With optB88-vdW, we obtain for the niobium tungsten boride Nb2WB6 (R-3m, #166) a mean density of states in a window of roughly ±0.4 eV centred on E_F of 0.400 states/eV per atom.

With r2SCAN+rVV10, we obtain for the zirconium niobium vanadium nitride ZrNbVN3 (P-3m1, #164) a mean density of states in a window of roughly ±0.4 eV centred on E_F of 0.376 states/eV per atom.

Calculations on the La-Ir-Ga compound LaIrGa3 (Fmm2, #42) with DFT (LDA) yield a mean density of states in a window of roughly ±0.4 eV centred on E_F of 0.555 states/eV per atom.

With vdW-DF-cx, we obtain for Y2Ti3MnAl4C2 (Fmmm, #69) (remark: not the ground state) a mean density of states in a window of roughly ±0.4 eV centred on E_F of 0.636 states/eV per atom, a spin polarization ratio near the Fermi energy of 14.22 % and a largest local spin magnetic moment μ_spin of 2.017 μB.

With DFT (LDA), we obtain for the titanium nickel silicide TiNiSi (Pnma, #62) (on the lattice of TiPtSi) a mean density of states in a window of roughly ±0.4 eV centred on E_F of 0.641 states/eV per atom.

Calculations on Mo3TiV2C6 (P3m1) with r2SCAN+SOC yield a mean density of states in a window of roughly ±0.4 eV centred on E_F of 0.522 states/eV per atom.

With DFT (PBEsol), we obtain for the Mn-Fe compound MnFe (P4/mmm, #123) a mean density of states in a window of roughly ±0.4 eV centred on E_F of 1.506 states/eV per atom.

With HISS, we obtain for the vanadium molybdenum aluminum carbide V3Mo3Al2C4 (P-3m1, #164) a mean density of states in a window of roughly ±0.4 eV centred on E_F of 0.465 states/eV per atom.

With DFT (PBEsol), we obtain for the sodium iron bromide Na2FeBr4 (Cmmm, #65) a mean density of states in a window of roughly ±0.4 eV centred on E_F of 0.469 states/eV per atom, a spin polarization ratio near the Fermi energy of -99.98 %, a maximum phonon frequency at Γ (simulation cell) of 204.4 1/cm and a largest local spin magnetic moment μ_spin of 3.516 μB.

Calculations on In5AlN4As2 (P3m1) with HISS yield a mean density of states in a window of roughly ±0.4 eV centred on E_F of 0.087 states/eV per atom.

With DFT (PBEsol), we obtain for the Ni-Au-Cu-Sn compound NiAuCu2Sn8 (I4/mmm, #139) a mean density of states in a window of roughly ±0.4 eV centred on E_F of 0.438 states/eV per atom.

With rVV10, we obtain for the indium cobalt bismuth antimonide In4Co4BiSb3 (P-43m, #215) a mean density of states in a window of roughly ±0.4 eV centred on E_F of 0.764 states/eV per atom.

With DFT (LDA), we obtain for Ta2Au3 (Fmmm) a mean density of states in a window of roughly ±0.4 eV centred on E_F of 0.670 states/eV per atom.

Calculations on Re9C2N (P-62m) with DFT (r2SCAN) yield a mean density of states in a window of roughly ±0.4 eV centred on E_F of 0.400 states/eV per atom, a maximum phonon frequency at Γ (simulation cell) of 677.5 1/cm and a ΔH_mix relative to Re3N (P-6m2) and Re3C (P-6m2) of -7.974 meV atom⁻¹.

Calculations on the strontium calcium gold silicide Sr2CaAu3Si6 (C2/m, #12) with DFT (LDA) yield a mean density of states in a window of roughly ±0.4 eV centred on E_F of 0.268 states/eV per atom.

With hybrid DFT (HSE06), we obtain for AgAuCuSbSe4 (I-4, #82) a mean density of states in a window of roughly ±0.4 eV centred on E_F of 0.089 states/eV per atom and a ΔH_mix relative to Ag2CuSbSe4 (I-42m) and Au2CuSbSe4 (I-42m) of -0.126 meV atom⁻¹.

Calculations on the niobium nickel silicide NbNiSi (P4/nmm, #129) with WC yield a mean density of states in a window of roughly ±0.4 eV centred on E_F of 0.694 states/eV per atom.

With LDA (VWN), we obtain for the Ag-Au-Al compound Ag2Au2Al (C2/m, #12) a mean density of states in a window of roughly ±0.4 eV centred on E_F of 0.266 states/eV per atom.

Calculations on the iron gallium selenide FeGa2Se4 (I-42m, #121) with DFT (LDA) yield a mean density of states in a window of roughly ±0.4 eV centred on E_F of 0.454 states/eV per atom and a largest local spin magnetic moment μ_spin of 2.990 μB.

Calculations on the Sc-Fe-Ru compound Sc4Fe3Ru (Im-3m, #229) with hybrid DFT (HSE06) (remark: doubtful: the cell isn't fully relaxed) yield a mean density of states in a window of roughly ±0.4 eV centred on E_F of 0.305 states/eV per atom, a spin polarization ratio near the Fermi energy of 63.41 %, a maximum phonon frequency at Γ (simulation cell) of 287.6 1/cm, a largest local spin magnetic moment μ_spin of 3.245 μB and a ΔH_mix relative to ScFe (Pm-3m) and ScRu (Pm-3m) of -141.4 meV atom⁻¹.

With DFT (LDA), we obtain for the titanium tantalum selenide TiTaSe (P4/nmm, #129) a mean density of states in a window of roughly ±0.4 eV centred on E_F of 0.624 states/eV per atom.

Calculations on the La-Y-Bi compound LaYBi (P4/nmm, #129) with r2SCAN+SOC yield a mean density of states in a window of roughly ±0.4 eV centred on E_F of 0.891 states/eV per atom.

With AM05, we obtain for the gold cobalt nickel oxide Au3Co2NiO6 (C2/m, #12) (remark: not the ground state) a mean density of states in a window of roughly ±0.4 eV centred on E_F of 0.461 states/eV per atom, a spin polarization ratio near the Fermi energy of 26.32 % and a largest local spin magnetic moment μ_spin of 0.815 μB.

Calculations on HfNbSn2S4Se4 (P-1, #2) with HSE12 yield a mean density of states in a window of roughly ±0.4 eV centred on E_F of 0.153 states/eV per atom.

With GFN1-xTB (tight binding), we obtain for the magnesium titanium oxide MgTi2O4 (Cmcm, #63) a mean density of states in a window of roughly ±0.4 eV centred on E_F of 0.968 states/eV per atom and a maximum phonon frequency at Γ (simulation cell) of 572.6 1/cm.

With r2SCAN+rVV10, we obtain for Ta2WMoSe8 (P3m1) a mean density of states in a window of roughly ±0.4 eV centred on E_F of 0.338 states/eV per atom.

With AM05, we obtain for the La-Cd-Sn compound La3Cd2Sn2 (Immm, #71) a mean density of states in a window of roughly ±0.4 eV centred on E_F of 0.914 states/eV per atom.

Calculations on Ga5Sb3N6As2 (P3m1, #156) with r2SCAN-L yield a mean density of states in a window of roughly ±0.4 eV centred on E_F of 0.264 states/eV per atom.

Calculations on ordered LaRuSi0.25Ge0.75 (I4mm, #107) with DFT (r2SCAN) yield a mean density of states in a window of roughly ±0.4 eV centred on E_F of 0.667 states/eV per atom, a maximum phonon frequency at Γ (simulation cell) of 340.5 1/cm and a ΔH_mix relative to LaRuGe (P4/nmm) and LaRuSi (P4/nmm) of 0.157 meV atom⁻¹.

With optB86b-vdW, we obtain for HfZr5N6 (P-6m2) a mean density of states in a window of roughly ±0.4 eV centred on E_F of 0.276 states/eV per atom.

Calculations on the zirconium gallium nitride Zr2GaN (C2/m, #12) with r2SCAN+D3(BJ)-ATM+SOC yield a mean density of states in a window of roughly ±0.4 eV centred on E_F of 0.364 states/eV per atom.

When MnSn2 (I4/mcm) is measured, the ordered moment is 2.36 μB (CuAl2 (C16) type, for Mn, 77 K, neutron diffraction). Calculations on the Mn-Sn compound MnSn2 (I4/mcm, #140) with rev-vdW-DF2 yield a mean density of states in a window of roughly ±0.4 eV centred on E_F of 0.651 states/eV per atom, a spin polarization ratio near the Fermi energy of -27.00 % and a largest local spin magnetic moment μ_spin of 2.192 μB.